HSE06 hybrid DFT gives a (010)-oriented slab of Sc₇Rh₂Se₂ (slab thickness of about 14 Å, indexed in the ordered cell, Rh atoms nearest the surface replaced with Ru) (remark: doubtful: this k-mesh is coarse for a metal) a WF of 3.83 eV.
GGA-PBEsol predicts that the (001) surface of monoclinic Ag₃Al (space group C2/c) (film thickness 11.7 Å) has an E_surf of 1.00 J/m^2.
HSE06 hybrid DFT predicts that the (010) surface of orthorhombic V₃W₃Mo₂ (space group Immm) (film thickness 6.5 Å) has a density of states within about 0.2 eV of the Fermi energy of 0.805 states/eV per atom.
PET-OMat-S (machine-learned potential) predicts that Au(Sn)× (site 1 of 3) in orthorhombic AuSn₄Sb₃ (space group Pmn2₁) (vs. pure elements, 32 atoms/cell) has a defect formation energy of 0.22 eV.
r2SCAN meta-GGA predicts that tetragonal Ti₂Cr (space group I4/mmm) has a cell length a of 3.071 Å, a lattice parameter c of 9.613 Å, a mass per unit volume of 5.412 g/cm3, a mean distance to the closest neighbouring atom of 2.586 Å and a minimum atomic pair distance r_min of 2.586 Å.
r2SCAN+SOC gives the (112̄0) surface of trigonal ScAu₂AgGa₂ (space group P3̄m1) (film thickness 8.9 Å) a density of states within about 0.2 eV of the Fermi energy of 0.473 states/eV per atom.
r2SCAN meta-GGA gives orthorhombic Ni₄InSb (space group Cmcm) a cell length a of 3.744 Å, a b-axis lattice constant of 17.54 Å, a lattice parameter c of 5.134 Å, a mass per unit volume of 9.284 g/cm3, a mean distance to the closest neighbouring atom of 2.514 Å and a minimum atomic pair distance r_min of 2.424 Å.
r2SCAN meta-GGA predicts that As(Ge) in rhombohedral La₂Rh₃Ge (space group R3̄m) (sublattice concentration 1/4) has a density of states within about 0.4 eV of the Fermi energy of 0.509 states/eV per atom.
r2SCAN meta-GGA predicts that rhombohedral Na₂ScO₆I (space group R3̄) has a cell length a of 5.480 Å and a lattice parameter c of 13.44 Å.
PET-OMat-S (machine-learned potential) gives Al(Ag)× in rhombohedral Co₂AgAl₂ (space group R3m) (vs. pure elements, 35 atoms/cell) a defect formation energy of -1.01 eV.
GGA-PBEsol gives Se(S) (site 2 of 6) in monoclinic Pb₃Cd₅S₆Te₂ (space group Cm) (sublattice concentration 1/12) a ΔE_sub of 0.19 eV.
HSE06 hybrid DFT gives Ca substituting for Sr in SrAuSi (space group P-3m1) (1 in 18) (remark: doubtful: it includes the strain energy of another functional's geometry) a ΔE_sub of 0.06 eV.